Calculated properties

Within PBEsol, Nb4AsP3 (C2) (+1.5% biaxial strain in the (001) plane, other dimensions held) is found to have a lowest zone-centre optic mode frequency (negative when imaginary) of 143.3 1/cm.
AgAlSe2O8 (C2/m, monoclinic) was studied in r2SCAN0, where its computed direct gap Eg,dir equals 5.085 eV.
Ba2CoSbO6 (Fm-3m, cubic) was studied in LDA+U (remark: not the ground state), where its maximum spin magnetic moment on a single atom equals 2.972 Bohr magnetons.
HgZn5S6 (C222) was studied in r2SCANh, where its computed energy gap equals 2.61 eV.
Ba4Te3O (Pm-3m, cubic) was studied in HSE06 (remark: doubtful: it includes the strain energy of another functional's geometry), where its enthalpy of formation equals -1.86 eV atom⁻¹.
Within optB88-vdW, MoNi (Pmma, orthorhombic) (remark: doubtful) is found to have a mean Fermi velocity ⟨vF⟩ of 3.175 10⁵ m/s.
Within LDA, SiGe4C (P3m1, trigonal) (at 6 GPa) is found to have an electronic DOS in a window of about ±0.2 eV centered on the Fermi energy of 0.097 states/eV per atom.
Mg2Cd3SeS4 (Cm, monoclinic) was studied in PBEsol, where its average volume per atom equals 24.5 A^3/atom.
Within r2SCAN, InGaAsP (R3m, rhombohedral) is found to have a ρ_calc of 4.908 g cm⁻³, an average nearest-neighbor distance ⟨dNN⟩ of 2.429 Å, a unit cell dimension a of 4.080 Å, a length of lattice vector c of 40.90 Å, a mean nearest-neighbour distance of P of 2.325 Å and a mean nearest-neighbour distance of As of 2.325 Å.
ordered In0.5Al0.5N (R-3m, rhombohedral) (+1.6% biaxial strain in the (11-20) plane) was studied in r2SCAN, where its length of lattice vector c equals 15.53 Å, its ρ_calc equals 6.597 g cm⁻³, its average nearest-neighbor distance ⟨dNN⟩ equals 2.143 Å, its shortest N–neighbor distance in the first coordination shell equals 2.088 Å, its longest N–neighbour distance in the first coordination sphere equals 2.309 Å and its strain perpendicular to the (11-20) plane equals -0.826 %.
CdGa4As4Se (R3m, rhombohedral) was studied in r2SCAN (remark: without LO-TO splitting), where its highest-frequency Γ mode without LO–TO splitting equals 273 1/cm.
Mn3N (P6_322, hexagonal) was studied in r2SCAN (remark: not the ground state; doubtful; without LO-TO splitting), where its highest-frequency Γ mode without LO–TO splitting equals 518 1/cm.
CsKSb2SSe3 (P1, triclinic) was studied in PBEsol, where its average volume per atom equals 35.5 A^3/atom.
Within MACE-MPA-0+D3(BJ) (machine-learned potential), CaAgSeCl (R-3m, rhombohedral) (+3% biaxial strain in the (0001) plane) is found to have an average volume per atom of 24.5 A^3/atom.
Within evGW@r2SCAN, InGaSTe2 (Cc, monoclinic) (-1% biaxial strain in the (001) plane) is found to have a computed energy gap of 2.54 eV.
Within HSE06, MgZr3Pt2AgAl2 (Amm2) is found to have an electronic DOS in a window of about ±0.2 eV centered on the Fermi energy of 0.256 states/eV per atom.